DFT results

## monoclinic indium gallium zinc oxide in P2/m, #10, substitutional Li on the Zn site (Li_Zn), Ga and Zn ordered in rows, charge +1, spin 1, about C1 symmetry, nucleus: Li with 5 O at 1.90 to 2.30 Å, part of the defect, 1.97 Å from the atom with the most spin
DD-PBE0 on HSE06 geometries results
a_iso(⁷Li): -3.19 MHz
⁷Li dipolar hyperfine coupling T (A∥ = a_iso + 2T): 1.46 MHz
⁷Li quadrupole coupling constant (QCC): -0.14 MHz
net spin within the atom's Voronoi cell: -0.010 electrons